formula & system & functional & remark & energy cost of dividing into two surface-bound clusters with 3 and 2 atoms [eV] \\
\hline
Co_5 on clean Si(100)-p(2×2) with buckled dimers & minimum-energy configuration found, non-reacted with the surface & r2SCAN+rVV10 & this method missed its lab check; an atom lies within the surface; rests on an intact structure that is metastable against reacting with the surface & 1.90 \\